Calculated properties

C11b NbSi2 (I4/mmm, #139) by DFT-LDA → density of states within about 0.4 eV of the Fermi energy 0.347 states/eV per atom
PdAs2 (I4/mmm), neutral As interstitial, 27-atom cell by GGA-PBE → density of states within about 0.4 eV of the Fermi energy 0.392 states/eV per atom
TiNbAlC (P-3m1) by GGA-PBE → density of states within about 0.4 eV of the Fermi energy 0.350 states/eV per atom
monoclinic InAl5 intermetallic (C2/m, #12), neutral aluminum vacancy defect (Vac_Al) (site 1 of 3), 36-atom cell by revTPSS → density of states within about 0.4 eV of the Fermi energy 0.430 states/eV per atom
SnSi2 (Cm) by GGA-PBE (remark: doubtful) → density of states within about 0.4 eV of the Fermi energy 0.099 states/eV per atom
Ti3AlC2 MAX phase by GGA-PBE → density of states within about 0.4 eV of the Fermi energy 0.328 states/eV per atom
rhombohedral TaTi4C5 (tantalum titanium carbide) (R-3m, #166) by DFT-LDA → density of states within about 0.4 eV of the Fermi energy 0.217 states/eV per atom
cubic ZrN, neutral hydrogen interstitial defect (H_i), 32-atom cell by revPBE → density of states within about 0.4 eV of the Fermi energy 0.316 states/eV per atom
orthorhombic NbPt2Si3 (niobium platinum silicide) (Pmc2_1, #26), neutral silicon vacancy defect (Vac_Si) (next to 1 Nb, 5 Pt and 2 Si), 24-atom cell by r2SCAN meta-GGA → density of states within about 0.4 eV of the Fermi energy 0.420 states/eV per atom
hexagonal YRu3AlSi (yttrium ruthenium aluminum silicide) (P-6m2, #187), substitutional scandium impurity at the yttrium site (Sc_Y), 1 in 6 by GGA-PBEsol → density of states within about 0.4 eV of the Fermi energy 0.925 states/eV per atom
tetragonal InB2P2As (I-4m2, #119), neutral phosphorus vacancy defect (Vac_P), 30-atom cell by GGA-PBEsol → density of states within about 0.4 eV of the Fermi energy 0.185 states/eV per atom
α-ZrSi (Pnma), W substituting for Zr, 6.25% W by GGA-PBEsol → density of states within about 0.4 eV of the Fermi energy 0.340 states/eV per atom
monoclinic ordered Hf0.75Ti0.25C (C2/m, #12), neutral hafnium-on-titanium antisite (Hf_Ti), 32-atom cell by r2SCAN meta-GGA → density of states within about 0.4 eV of the Fermi energy 0.128 states/eV per atom
TaSi3C4 (P3m1), neutral C-on-Si antisite (site 1 of 3), 32-atom cell by GGA-PBEsol → density of states within about 0.4 eV of the Fermi energy 0.230 states/eV per atom
AgAlTe2 (R3m), Pb substituting for Al, 1 in 7 by GGA-PBE → density of states within about 0.4 eV of the Fermi energy 0.170 states/eV per atom
cubic TeS3 (Im-3m, #229) by AM05 → density of states within about 0.4 eV of the Fermi energy 0.623 states/eV per atom
rhombohedral CoCu2Al intermetallic (R-3m, #166) by r2SCAN meta-GGA → density of states within about 0.4 eV of the Fermi energy 0.468 states/eV per atom, electron spin polarization in an energy window around E_F -35.44 %, maximum site-projected spin moment 1.973 Bohr magnetons
θ-TaN, neutral carbon interstitial defect (C_i), under -1% of biaxial strain in the (0001) plane, 36-atom cell by GGA-PBEsol → density of states within about 0.4 eV of the Fermi energy 0.128 states/eV per atom
trigonal TiMo3N4 (titanium molybdenum nitride) (P-3m1, #164), under +2% of biaxial strain in the (0001) plane by PBEsol+SOC → density of states within about 0.4 eV of the Fermi energy 0.409 states/eV per atom
rhombohedral Nb2CN (R-3m, #166) by DFT-LDA → density of states within about 0.4 eV of the Fermi energy 0.330 states/eV per atom
B2 ScAg (Pm-3m), Zr substituting for Sc, 1 in 16 by r2SCAN meta-GGA → density of states within about 0.4 eV of the Fermi energy 0.870 states/eV per atom
trigonal SnNbS4 (tin niobium sulfide) (P3m1, #156), substitutional aluminum impurity at the niobium site (Al_Nb), 1 in 4 by DFT-LDA → density of states within about 0.4 eV of the Fermi energy 0.239 states/eV per atom
trigonal Ti3CN2 (P-3m1, #164), substitutional boron impurity at the nitrogen site (B_N), 12.5% B by GGA-PBE → density of states within about 0.4 eV of the Fermi energy 0.321 states/eV per atom
cubic AgTe3 (silver telluride) (Im-3m, #229) by DFT-LDA (remark: doubtful) → density of states within about 0.4 eV of the Fermi energy 0.520 states/eV per atom